Calculations on the decomposition of surface-bound BCl2 to surface-bound BCl and Cl on Mo(110) with 23.2 coadsorbed B atoms per nm² (surface cell area 1.12 nm²) with rev-vdW-DF2 (remark: not checked against measurements) yield a Δ_rE for separately adsorbed species of -0.78 eV. With rev-vdW-DF2, we obtain for C2H2(a) → CHC(a) + H(a) on the Si-terminated (110) face of Mo3Si (remark: not checked against measurements) a Δ_rE for separately adsorbed species of 0.52 eV.